Computed values

crystal  space group  case  theory  result
NH4GaF4  I4/mcm  holes  HSE06 + spin-orbit coupling  maximum PF/τ at room temperature 9.5 ×10¹⁰ W/(m K² s)
Mo2WS6  P3m1  holes  HSE06 + spin-orbit coupling  peak relaxation-time-normalized power factor at room temperature with S at least 100 μV K⁻¹ in absolute value 2.9 ×10¹⁰ W/(m K² s); peak relaxation-time-normalized power factor at 600 K with S at least 100 μV K⁻¹ in absolute value 11 ×10¹⁰ W/(m K² s)
PtS-type PtO  -  holes  HSE06 + spin-orbit coupling  maximum PF/τ at room temperature 10 ×10¹⁰ W/(m K² s); maximum PF/τ at 600 K 42 ×10¹⁰ W/(m K² s); maximum PF/τ at 900 K 87 ×10¹⁰ W/(m K² s)
In2SrN2  P63/mmc  holes  HSE06 + spin-orbit coupling  maximum PF/τ at 600 K 18 ×10¹⁰ W/(m K² s); maximum PF/τ at 900 K 35 ×10¹⁰ W/(m K² s)